Calculated properties

crystal; system; functional; remark; up-polarity energy with respect to down polarity [J/m²]
short-circuited Mo(110)/wurtzite Al0.67Sc0.33N(0001)/Mo(110) capacitor; 8 cation planes thick, ordered alloy with zigzag chains of the rarer cation, bcc Mo strained to fit the film, abrupt single-domain model, with Sc in place of all the outermost cations at its top interface; r2SCAN+rVV10; not checked against measurements; 0.03
orthorhombic (Pca2_1) HfO2(001) ferroelectric capacitor with Ti-terminated TiN(111) electrodes at zero bias; 8 cation planes thick, rock-salt TiN strained to fit the film, abrupt single-domain model, polarization counted from cubic fluorite, with 1 O removed for each outermost cation at its top interface; PBEsol with a finer k-mesh on r2SCAN+rVV10 geometries; "not checked against measurements; an energy is sensitive to spin"; -0.12